First-principles data

We ran PBEsol on Mo diffusion along the Σ3(111)[1-10] symmetric tilt GB in fcc Rh (remark: the same calculation in r2SCAN missed its lab check) and found that its energy of substitutional Mo relative to the lowest-energy Mo configuration there is 0.00 eV and its energy difference between the substitutional Mo–vacancy pair on Rh sites and the most stable state of Mo there is 1.70 eV.